{"compound": "GaAl5P4As2", "space_group": "P3m1, #156", "method": "GGA-PBEsol", "bulk modulus K [GPa]": 82}
{"compound": "ordered In0.5Ga0.5P0.5Sb0.5", "space_group": "Cm, #8", "system": "neutral Ga vacancy (VGa) (next to 3 P and 1 Sb), pure-element reservoirs, 36-atom supercell", "method": "PET-OMat-S+D3(BJ) (machine-learned potential)", "formation enthalpy [eV]": 2.60}